MnFe2 [Fmmm], (001) surface, 12.1 Å thick film; PBE; density of states within about 0.2 eV of the Fermi level: 1.240 states/eV per atom; spin polarisation near the Fermi level: 33.07 %; largest spin moment on one atom: 2.314 μB
hcp hafnium metal [P63/mmc], (11-20) surface, 6.4 Å thick film; r2SCAN (remark: doubtful); density of states within about 0.2 eV of the Fermi level: 0.757 states/eV per atom
PtCu2 [Immm], (001) surface, 11.9 Å thick film; r2SCAN; density of states within about 0.2 eV of the Fermi level: 0.454 states/eV per atom
MnCo [P-6m2]; r2SCAN; density of states within about 0.2 eV of the Fermi level: 1.276 states/eV per atom; mean Fermi velocity: 3.211 10⁵ m/s